rhombohedral Pb<sub>2</sub>MgN<sub>6</sub>C<sub>6</sub>O<sub>6</sub> (space group R-3); r2SCAN; hole mass (harmonic mean over directions): 1.927 m_e
monoclinic Te<sub>4</sub>SbAs<sub>3</sub>I<sub>4</sub> (space group Cm); rVV10; hole mass (harmonic mean over directions): 0.497 m_e; shear modulus (Hill average): 10.43 GPa; Young's modulus (Hill average): 27.13 GPa; highest zone-centre vibration of the computed cell: 188.9 cm⁻¹; energy of mixing from TeAsI and TeSbI in the P21/m structure: 3.418 meV/atom; Poisson's ratio (Hill average): 0.301
monoclinic Na<sub>2</sub>HOCl (space group P2<sub>1</sub>/m); mTASK (remark: doubtful); hole mass (harmonic mean over directions): 3.429 m_e
tetragonal RbKCa<sub>2</sub>As<sub>2</sub> (space group P4mm); r2SCAN; hole mass (harmonic mean over directions): 1.174 m_e
monoclinic CsRbIn<sub>2</sub>O<sub>2</sub> (space group Cm); PBEsol; hole mass (harmonic mean over directions): 1.041 m_e; shear modulus (Hill average): 13.84 GPa; Young's modulus (Hill average): 34.71 GPa; Poisson's ratio (Hill average): 0.254; longitudinal speed of sound in a polycrystal: 2.848 km/s
trigonal Sn<sub>2</sub>TiS<sub>3</sub>Se<sub>3</sub> (space group P3m1); r²SCAN+D3(BJ)-ATM; hole mass (harmonic mean over directions): 0.220 m_e
monoclinic ScBiSe<sub>3</sub> (space group P2<sub>1</sub>/m); LDA; hole mass (harmonic mean over directions): 0.456 m_e
monoclinic BiSbSTe<sub>2</sub> (space group P2/m); r²SCAN+D3(BJ); hole mass (harmonic mean over directions): 0.158 m_e; highest zone-centre vibration of the computed cell: 212.6 cm⁻¹